DFT results

crystal & system & method & remark & one third of the trace of the 14N hyperfine tensor A, atom with the most spin, charge state +2 [MHz] \\
\hline
oxygen vacancy with incorporated nitrogen near the interface between amorphous HfO2 and the amorphous InGa3Zn2O8 beneath it & 0.7 Å into the amorphous InGa3Zn2O8 from interface 1 & HSE06 & one site in one model; this method missed its lab check & 33.6 \\